Computed values

When a (010)-oriented surface of monoclinic ordered Mg0.25Zn0.75O (Cm) (4.9 Å thick film) is calculated with HSE06@PBE, the VBM depth below vacuum is 7.26 eV. We ran DFT-PBE on a (110)-oriented surface of tetragonal ordered Rb0.5K0.5Cl (P4/mmm) (16.4 Å thick film) and found that its VBM depth below vacuum is 6.06 eV. When a (11-20)-oriented surface of trigonal ordered Cd0.5Zn0.5S (P3m1) (5.9 Å thick film) is calculated with rev-vdW-DF2, the VBM depth below vacuum is 6.25 eV. When a 2D sheet of 2H-tin(IV) sulfide (P-3m1) (4 ML) is calculated with PBE+D3(BJ), the VBM depth below vacuum is 6.63 eV. Experiment gives SnS2 (P-3m1) an ionisation energy of 6.54 eV. We ran DFT-HSE06 on a (010)-oriented surface of monoclinic GST-225 (Ge2Sb2Te5) (Cm) (12.0 Å thick film) and found that its VBM depth below vacuum is 4.78 eV. When a (11-20)-oriented surface of rhombohedral Li2Na2TeSe (R3m) (7.1 Å thick film) is calculated with DFT-PBE, the VBM depth below vacuum is 4.40 eV. We ran DFT-PBE on a (010)-oriented surface of monoclinic CsGeBr2Cl (Cm) (4.0 Å thick film) and found that its VBM depth below vacuum is 5.94 eV. When a 2D sheet of 1T-hafnium diselenide (1L nanosheet) is calculated with revPBE, the VBM depth below vacuum is 5.55 eV. We ran DFT-PBEsol on the (010) surface of brookite TiO2 (Pbca) (9.3 Å film) and found that its VBM depth below vacuum is 7.92 eV. In experiments on TiO2 (phase not stated), the ionisation energy is 7.3 eV. When a (001)-oriented surface of low cristobalite (silicon dioxide) (8.9 Å thick film) is calculated with r²SCAN+D4, the VBM depth below vacuum is 8.47 eV. In experiments on SiO2 (amorphous), the ionisation energy is 9.4 eV. We ran HSEsol on a (11-20)-oriented surface of rhombohedral BAlAsSb (R3m) (5.8 Å thick film) and found that its VBM depth below vacuum is 4.52 eV. When a (11-20)-oriented surface of hexagonal barium copper phosphide BaCuP (P63/mmc) (4.1 Å thick film) is calculated with DFT-PBE, the VBM depth below vacuum is 2.41 eV. When the (11-20) surface of SnGeSi (P3m1) (8.3 Å film, hydrogen-capped) is calculated with DFT-PBEsol, the VBM depth below vacuum is 4.50 eV. We ran HSE06@PBE on a 2D sheet of orthorhombic MoWSTe3 (Pmc21) (1L nanosheet) (remark: doubtful) and found that its VBM depth below vacuum is 4.81 eV. When the (11-20) surface of CdSnSb2 (R3m) (4.7 Å film) is calculated with DFT-PBEsol, the VBM depth below vacuum is 4.86 eV. When a (0001)-oriented surface of alpha-quartz germania (P3121) (9.5 Å thick film) is calculated with DFT-PBE, the VBM depth below vacuum is 8.21 eV.